Calculations on thermally activated (plasma-free) ALD of NbSi2 on NbSi2(10-12) with Si termination, exposures in the order NbCl5, Si2Cl6, H2 (doses: 10 Pa for 2 s then 100 Pa for 10 s then 100 Pa for 10 s, with 5 s purges) with a mean-field microkinetic model on r²SCAN+rVV10//rev-vdW-DF2 (worse than guessing on published processes) (remark: this model missed its lab check; some by-products' volatility is assumed; saturation is unsure, as dense layers rebuild the surface; no growth of NbSi2, with solid Nb3Cl8 favoured; that may be false, as this functional puts deposition too far uphill) yield a net Nb growth per cycle (100 °C) of 0.00 atoms/nm² and a net Si growth per cycle (100 °C) of 0.00 atoms/nm².